Simulation summary

Within TASK, Y3Fe2Cd (P4/mmm) (on the lattice of Y3Fe2Zn) is found to have an average DOS within approximately ±0.2 eV of the Fermi level of 1.139 states/eV per atom, a spin polarisation near the Fermi level of -47.67 % and a largest on-site spin moment of 2.689 μB.
Within PBEsol, Pb3Ge3S2Se2Te2 (Cm) (remark: doubtful) is found to have a ⟨ε_∞⟩ of 24.25 and a long-wavelength index of refraction (isotropic average) of 4.924.
Within PBEsol, ordered In0.4Ga0.4Al0.2P (No. 160) is found to have a mean atomic volume of 22.2 A^3/atom.
Within TM, InAl5AsSb5 (No. 156) ((11-20) biaxial strain, ε = +3%) is found to have an energy difference ΔE with respect to the unstrained lattice of 17.45 meV atom⁻¹ and a mean in-plane normal stress in the tension-positive convention of 3.185 GPa.
Within r2SCAN, TiSi2-type RuAl2 ((001) biaxial strain, ε = -1%) is found to have a d_max from Ru to its first coordination shell of 2.690 Å and a perpendicular strain ε_⊥ along the (001) normal of 0.486 %.
K2ZnSe2 (No. 71) was studied in HSE06, where its mean atomic volume equals 28.8 A^3/atom.
InBNP (No. 160) was studied in PBEsol, where its wavenumber of the lowest-lying optical phonon at the Brillouin zone centre (negative if imaginary) equals 139.9 cm^-1.
CaCoPtO6 (No. 149) was studied in r2SCAN, where its density ρ equals 5.982 g/cm³, its avg. NN distance r_NN equals 1.912 Å, its lattice parameter a equals 5.010 Å, its lattice parameter c equals 4.982 Å and its mean distance d_avg of the 6 nearest atoms from the Co site equals 1.843 Å.
Within r2SCAN, Ra2ZnSeO6 (No. 225) is found to have a wavenumber of the lowest-lying optical phonon at the Brillouin zone centre (negative if imaginary) of 59.59 cm^-1.
Within LDA, ScGeSbSe4 (R3m) is found to have a wavenumber of the lowest-lying optical phonon at the Brillouin zone centre (negative if imaginary) of 44.21 cm^-1.
Ca3ZnO4 (No. 65) was studied in HSE06, where its calculated band gap E_g equals 4.60 eV.
ordered TiPdGe0.5Si0.5 (No. 160) ((0001) biaxial strain, ε = +2.4%) was studied in PBEsol, where its energy difference ΔE with respect to the unstrained lattice equals 16.43 meV atom⁻¹ and its mean in-plane normal stress in the tension-positive convention equals 6.389 GPa.
TiNbWCu (No. 47) was studied in r2SCAN+SOC, where its average DOS within approximately ±0.2 eV of the Fermi level equals 0.835 states/eV per atom and its Fermi velocity averaged over the Fermi surface equals 3.589 10⁵ m/s.
Within r2SCAN, IrBiTe (No. 29) is found to have a reciprocal of the direction-averaged inverse hole effective mass of 0.255 m₀.
Within HSEsol+SOC, ZrAuCu2 (No. 25) is found to have an average DOS within approximately ±0.2 eV of the Fermi level of 0.448 states/eV per atom and a Fermi velocity averaged over the Fermi surface of 5.461 10⁵ m/s.
Within PBEsol+D3(BJ), Ga2NP (P3m1) is found to have a mean atomic volume of 15.6 A^3/atom.
Within PET-OMAD-S (machine-learned potential), Mg4Bi2AsPO12 (No. 38) (under 1.5 GPa) is found to have a mean atomic volume of 12.6 A^3/atom.
Ta2WGeSi5 (C2) was studied in PBEsol, where its formation enthalpy equals -0.45 eV/atom.
Within PBEsol, AuCu5 (P-62m) is found to have a mean atomic volume of 12.4 A^3/atom.
Within AM05, ordered Mg0.8Zn0.2S (No. 166) is found to have a formation enthalpy of -1.19 eV/atom.
Within r2SCAN, AgCuF6 (No. 148) is found to have a net magnetic moment μ of 0.00 μ_B/atom.
Within r2SCAN, CoRuAg (I4mm) is found to have an average DOS within approximately ±0.2 eV of the Fermi level of 0.950 states/eV per atom, a Fermi velocity averaged over the Fermi surface of 3.551 10⁵ m/s, a spin polarisation near the Fermi level of 9.07 % and a largest on-site spin moment of 1.830 μB.
Within HSE06+D3(BJ), ordered In0.5Ga0.5S0.75Se0.25 (No. 8) is found to have a formation enthalpy of -0.72 eV/atom.
InAl2As3 (No. 119) was studied in GFN1-xTB (tight binding) (remark: doubtful: it relaxed to a cell whose proportions differ from the given one's by over 8%; without LO-TO splitting), where its highest Γ-point phonon frequency equals 350 cm^-1.
CaCuSb (No. 194) (at the lattice parameters of CaCuAs) was studied in HSE06, where its calculated band gap E_g equals 0.00 eV.
Within HSE06, chalcopyrite AgTlSe2 (No. 122) ((100) biaxial strain, ε = -0.75%) is found to have an energy difference ΔE with respect to the unstrained lattice of 0.406 meV atom⁻¹ and a mean in-plane normal stress in the tension-positive convention of -0.307 GPa.
ZrNb2Al (No. 123) was studied in r2SCAN, where its basal-plane ρ_e-ph at 300 K equals 50.26 uOhm cm, its phonon-limited resistivity along the c axis at 300 K equals 43.26 uOhm cm, its electron-phonon interaction constant lambda equals 0.957 and its electronic mean free path at T = 300 K equals 2.249 nm.
Within PBEsol+D4, Mg4CdTe5 (R3m) is found to have a calculated band gap E_g of 1.71 eV.
alpha-Ti (No. 194) ([0001]–[11-20] shear strain: +3.6%) was studied in WC, where its average DOS within approximately ±0.2 eV of the Fermi level equals 1.190 states/eV per atom and its Fermi velocity averaged over the Fermi surface equals 2.563 10⁵ m/s.
Within MACE-MPA-0 (machine-learned potential), Mn4Pd3Ni (No. 123) is found to have a mean atomic volume of 14.6 A^3/atom.
CdSiF6 (No. 148) ((10-10) biaxial strain, ε = +2%) was studied in PBEsol, where its energy difference ΔE with respect to the unstrained lattice equals 1.923 meV atom⁻¹ and its mean in-plane normal stress in the tension-positive convention equals 1.181 GPa.
Within r2SCAN, HgBe3S3Se (No. 160) is found to have a mean atomic volume of 17.6 A^3/atom.